Mn2Hf3S8 (C2/m); r2SCAN meta-GGA; mean Bader charge (Mn): 1.30 e; mean Bader charge (Hf): 2.25 e; mean Bader charge (S): -1.17 e
CaTiN2 (R-3m); r2SCAN meta-GGA; mean Bader charge (Ca): 1.40 e; mean Bader charge (Ti): 2.07 e; mean Bader charge (N): -1.73 e
α-K2TaF7; r2SCAN meta-GGA; mean Bader charge (K): 0.92 e; mean Bader charge (Ta): 3.28 e; mean Bader charge (F): -0.73 e
TaFeZn (R-3m); r2SCAN meta-GGA; mean Bader charge (Ta): 0.74 e; mean Bader charge (Fe): -0.38 e; mean Bader charge (Zn): -0.36 e
MoRh5Pt2 (Pbam); r2SCAN meta-GGA; mean Bader charge (Mo): 1.16 e; mean Bader charge (Rh): -0.04 e; mean Bader charge (Pt): -0.48 e
Ca2Ag2Sn (P4/mbm); r2SCAN meta-GGA; mean Bader charge (Ca): 1.38 e; mean Bader charge (Ag): -0.95 e; mean Bader charge (Sn): -0.86 e
Pt2CuIn (P4/mmm); r2SCAN meta-GGA; mean Bader charge (Pt): -0.65 e; mean Bader charge (Cu): 0.30 e; mean Bader charge (In): 0.99 e
Hf2PtAl2 (P4/mbm); r2SCAN meta-GGA; mean Bader charge (Hf): 1.27 e; mean Bader charge (Pt): -3.47 e
Tl2Zn(H2P2O7)2·2H2O (P-1); r2SCAN meta-GGA; mean Bader charge (Tl): 0.88 e; mean Bader charge (Zn): 1.47 e; mean Bader charge (H): 0.66 e; mean Bader charge (P): 3.87 e; mean Bader charge (O): -1.50 e
Pb2OsO6 (P21/c); r2SCAN meta-GGA; mean Bader charge (Pb): 1.63 e; mean Bader charge (Os): 2.79 e; mean Bader charge (O): -1.01 e
PdAg2Au3 (P2_1/m); r2SCAN meta-GGA; mean Bader charge (Pd): -0.02 e; mean Bader charge (Ag): 0.24 e; mean Bader charge (Au): -0.15 e
MgMnN2 (R-3m); r2SCAN meta-GGA; mean Bader charge (Mg): 1.72 e; mean Bader charge (Mn): 1.68 e; mean Bader charge (N): -1.70 e
SrMgPdGa (R3m); r2SCAN meta-GGA; mean Bader charge (Sr): 1.36 e; mean Bader charge (Mg): 1.45 e; mean Bader charge (Pd): -1.83 e; mean Bader charge (Ga): -0.99 e
Y4BiAs2Se (P2/m); r²SCAN+rVV10; mean Bader charge (Y): 1.77 e; mean Bader charge (Bi): -1.69 e; mean Bader charge (As): -1.94 e; mean Bader charge (Se): -1.51 e
Zr10IrSb5 (I422); r2SCAN meta-GGA; mean Bader charge (Zr): 1.06 e; mean Bader charge (Ir): -2.41 e; mean Bader charge (Sb): -1.64 e
YSc11 (P6/mmm); r2SCAN meta-GGA; mean Bader charge (Y): -0.04 e; mean Bader charge (Sc): 0.00 e
SmNiGa4 (Cmcm); r2SCAN meta-GGA; mean Bader charge (Sm): 1.44 e; mean Bader charge (Ni): -0.72 e; mean Bader charge (Ga): -0.18 e
Zr20Sn13 (P2/m); r2SCAN meta-GGA; mean Bader charge (Zr): 1.09 e; mean Bader charge (Sn): -1.67 e
RaCuSF (P4/nmm); r2SCAN meta-GGA; mean Bader charge (Ra): 1.61 e; mean Bader charge (Cu): 0.44 e; mean Bader charge (S): -1.18 e; mean Bader charge (F): -0.87 e
Ca3LaY2Te6 (C2/m); r²SCAN+rVV10; mean Bader charge (Ca): 1.42 e; mean Bader charge (La): 1.51 e; mean Bader charge (Y): 1.70 e; mean Bader charge (Te): -1.53 e
C13H15ClO (P-1); r²SCAN+rVV10; mean Bader charge (C): 0.07 e; mean Bader charge (H): 0.04 e; mean Bader charge (O): -1.21 e; mean Bader charge (Cl): -0.25 e
TbFe2B2 (I4/mmm); r2SCAN meta-GGA; mean Bader charge (Tb): 1.64 e; mean Bader charge (Fe): 0.14 e; mean Bader charge (B): -0.96 e
Ti6Os7Al16 (Fm-3m); r2SCAN meta-GGA; mean Bader charge (Ti): 1.27 e; mean Bader charge (Os): -5.19 e; mean Bader charge (Al): 1.80 e
YbAgSn (P-6m2); r2SCAN meta-GGA; mean Bader charge (Yb): 1.38 e; mean Bader charge (Ag): -0.67 e; mean Bader charge (Sn): -0.71 e
Fe2Sn(PO4)3 (R-3c); r²SCAN+U; mean Bader charge (Fe): 2.05 e; mean Bader charge (Sn): 2.10 e; mean Bader charge (P): 3.90 e; mean Bader charge (O): -1.49 e
CrRh3 (Pmmn); r2SCAN meta-GGA; mean Bader charge (Cr): 0.99 e; mean Bader charge (Rh): -0.33 e
Mn2FeC (P21/c); r2SCAN meta-GGA; mean Bader charge (Mn): 0.62 e; mean Bader charge (Fe): 0.24 e; mean Bader charge (C): -1.48 e
pyrite-type RhTe2; r2SCAN meta-GGA; mean Bader charge (Rh): -0.19 e; mean Bader charge (Te): 0.10 e
Sn3F8 (P21/c); r²SCAN+rVV10; mean Bader charge (Sn): 2.06 e; mean Bader charge (F): -0.77 e
NaAcBe2H8 (P-3); r2SCAN meta-GGA; mean Bader charge (Na): 0.87 e; mean Bader charge (Ac): 2.13 e; mean Bader charge (Be): 1.62 e; mean Bader charge (H): -0.78 e
Eu2Ti2O7 (Fd-3m); r2SCAN meta-GGA; mean Bader charge (Eu): 2.08 e; mean Bader charge (Ti): 2.38 e; mean Bader charge (O): -1.27 e
CsAsSe2 (Pbca); r²SCAN+rVV10; mean Bader charge (Cs): 0.80 e; mean Bader charge (As): 0.46 e; mean Bader charge (Se): -0.63 e